crystal	space group	system	functional	remark	result
adsorbed I atom on the Si-terminated TaSi₂(101̄2) surface precovered with 17.7 Ta atoms/nm²	-	surface cell area 1.53 nm²	optB88-vdW//rev-vdW-DF2	the same calculation in rev-vdW-DF2 missed its lab check on clean surfaces; the surface itself rearranges; the layer has a lower arrangement that the search missed	adsorption energy (negative if bound) -4.22 eV
splitting of chemisorbed PH₂ into adsorbed PH and a hydrogen adatom on Al-terminated Ni₂Al₃(101̄1)	-	-	harmonic transition-state theory on r2SCAN+rVV10//rev-vdW-DF2	the same calculation in rev-vdW-DF2 missed its lab check on barriers	log10 of the forward rate constant in s⁻¹ (200 °C) 3.9; log10 of the forward rate constant in s⁻¹ (300 °C) 5.6; log10 of the forward rate constant in s⁻¹ (400 °C) 6.7; log10 of the backward rate constant in s⁻¹ (300 °C, per site at unit coverages) 0.6
W2C	P-31m	Mn on C's site, the lowest of the inequivalent sites, rich limits set by the pure elements or spontaneous vacancies, ignoring other compounds	optB86b-vdW on r2SCAN geometries	not checked against measurements	solution energy (W-rich, Mn from bulk Mn) 3.30 eV; solution energy (C-rich, Mn from bulk Mn) 3.46 eV
α-aluminum(III) oxide	R3̄c, rhombohedral	iron interstitial, net magnetization 1 μB (q = +3), 0 μB (q = +2)	HISS	the spin is unsure; this method missed its lab check	transition level above valence band (+3/+2) 2.37 eV; transition level below conduction band (+3/+2) 7.08 eV
diamond cubic elemental silicon	Fd3̄m, cubic	substitutional sulfur next to substitutional platinum, net magnetization 1 μB (q = +1), 2 μB (q = 0)	r2SCAN meta-GGA	the spin is unsure; from an extrapolated curve; such barriers missed their lab check, and real ones can be far lower	classical capture barrier from the configuration-coordinate curves (electron capture at charge +1) 0.10 eV; Marcus capture barrier (electron capture at charge +1) 0.11 eV
amorphous multicomponent oxide with In, Ga and Zn cations in a mole ratio of 1:3:2	-	O atom (bonded to 2 Ga and 2 Zn; 3.58 Å from the defect) at an O vacancy (charge 0; the missing O was bonded to 1 In, 2 Ga and 1 Zn; nearest metals In at 1.6 Å, Ga at 2.0 Å, Zn at 2.1 Å, Ga at 2.2 Å and Zn at 3.6 Å)	r2SCAN meta-GGA	not checked against measurements; a learned potential made the glass; with the core hole its sign may differ	initial-state O 1s binding-energy shift (relative to its element's mean in the defect-free film) 0.17 eV; initial-state O 1s binding-energy shift (relative to the same atom without the defect) -0.24 eV
the reactant complex of the gas-phase ligand exchange CuI + SiH(CH3)3 → CuH + SiI(CH3)3	-	singlet	ωB97M-V//ωB97X-D3(BJ)	not checked against measurements	enthalpy at 298 K relative to the separated reactants -99.7 kJ/mol
bare Ru(0001)	-	band of the umbrella of CH3 bonded to N (mixed with the antisymmetric deformation of CH3 bonded to N; 7 modes per cell) at the reacting site after the step Hf(NMe2)4 → Hf(NMe2)3* + NMe2*, 1.0 nm² cell	r2SCAN+rVV10	not checked against measurements; the product may have lower forms	infrared intensity (per cell, field normal to the surface) 1.0 km/mol
8-formula-unit perovskite SrTiO₃ cell containing 2 Er in place of Ti and 1 vacant O site	-	stress-free P1 structure, lowest-energy arrangement identified	r2SCAN+rVV10	not checked against measurements	effective coordination number of Ti 5; largest displacement of Ti from its ideal site 0.21 Å; mean bond length of Er 2.181 Å; shortest bond of Er 2.121 Å; effective coordination number of Er 5.9; largest displacement of Er from its ideal site 0.14 Å
zinc-blende GaP	F-43m	Si on Ga's site next to a vacancy of Ga, in its lowest form at each charge	HSE06 hybrid DFT	not checked against measurements	change in formation energy at a hydrostatic volume change of -1.5% (charge -2, Fermi level at the valence band top) -152 meV; change in formation energy at a hydrostatic volume change of +1.5% (charge -2, Fermi level at the valence band top) 130 meV; change in formation energy at -2% biaxial strain in the (001) plane in the most favourable orientation (charge -2, Fermi level at the valence band top) -437 meV; change in formation energy at +2% biaxial strain in the (001) plane in the most favourable orientation (charge -2, Fermi level at the valence band top) -139 meV; change in formation energy at -1% strain under uniaxial stress along [110] in the most favourable orientation (charge -2, Fermi level at the valence band top) -182 meV; change in formation energy at +1% strain under uniaxial stress along [110] in the most favourable orientation (charge -2, Fermi level at the valence band top) -35 meV
monoclinic gallium sesquioxide	-	silicon substitutional on gallium next to a beryllium substitutional on gallium, defect charge 0, Ga site with CN = 4, host d(Ga–O) = 1.84–1.87 Å	r2SCAN meta-GGA	such values missed their lab check	initial-state O 1s binding-energy shift from the perfect crystal (one atom 3.0 Å from the defect's centre, the higher in value of 2 sorts there) 0.54 eV
[RuO₂(C₂O₄)(H₂O)] species in an aqueous medium	-	trigonal bipyramidal, triplet, ligand bound by 2 carboxyl O; ligand, in any protonation state: oxalate	ωB97M-V/SMD//B3LYP-D4 with no outer waters	-	HOMO energy -10.529 eV; LUMO energy (may be a diffuse state) -2.513 eV; continuum solvation energy -133.5 kJ/mol; dipole moment 13.57 D
Si₂Cl₆ on the Si-terminated (111) facet of TiSi₂ (C54 structure) after preadsorption of 1.7 C₆H₆ per nm²	-	surface cell area 1.82 nm²	optB88-vdW//rev-vdW-DF2	the same calculation in rev-vdW-DF2 missed its lab check on clean surfaces	adsorption energy (negative if bound) -0.99 eV
clean GaAs(110)	-	band of the antisymmetric C-H stretch of CH3 bonded to N (the lower in wavenumber of 2 such; 2 modes per cell) at the reacting site after the step SiMe3(NMe2) → SiMe3* + NMe2*, cell area 1.4 nm²	r2SCAN+rVV10	the product may have lower forms	harmonic wavenumber of the band's lowest mode 2948 cm-1; harmonic wavenumber of the band's highest mode 2968 cm-1
fluorinated (111)-oriented slab of bixbyite Y₂O₃ with 3.1 × 10¹⁴ fluorine atoms per cm²	-	reaction Y(OCH3)* + F* + CH3OH(g) → Y(OCH3)2* + HF(g) at a top Y atom (originally bonded to 3 O and 3 F), 1.94 nm² surface cell	HSE06-D3(BJ)//r2SCAN+rVV10	not checked against measurements	reaction energy of the ligand's uptake 0.48 eV
hydroxylated monoclinic HfO2(-111), with 2.3 terminal OH and 2.3 bridging OH per nm²	-	surface O atom (bonded to 2 Hf, and to Zn of the adsorbate; 0.6 Å below the adsorbate-free surface's top heavy atom) beside the adsorbed product of the step O-H* + O-ZnEt* → (O)2Zn* + C2H6 (earlier: ZnEt2 binds at O-H and loses Et as C2H6), coverage 0.76 per nm²	HSE06 ΔSCF on r2SCAN+rVV10 geometries	its lab check passed, but had no case like this; the product may have lower forms	core-level O 1s binding energy (from the vacuum level of the adsorbate-free surface, calibrated to one measured line) 535.66 eV; core-level O 1s binding-energy shift (relative to the substrate's own line) 0.46 eV